DFT (r2SCAN) run on Ag₂CoSnS₄ (silver cobalt tin sulfide) (space group I4̄), -1% biaxial strain in the (001) plane finished: V/N = 22 Å^3/atom
EAM (force field) run on Pt-Ni-Au compound Pt₅Ni₄Au (space group P4/mmm) finished: V/N = 13 Å^3/atom